scalar-relativistic r2SCAN predicts that an isolated pair of neutral Ar and Hg atoms (lowest electronic state found, spin-unrestricted) has a ⟨S^2⟩ at 1.3 Å separation of 0.00, a ⟨S^2⟩ at 1.4 Å separation of 0.00, a ⟨S^2⟩ at 1.5 Å separation of 0.00, a ⟨S^2⟩ at 1.6 Å separation of 0.00, a ⟨S^2⟩ at 1.8 Å separation of 0.00 and a ⟨S^2⟩ at 2 Å separation of 0.00.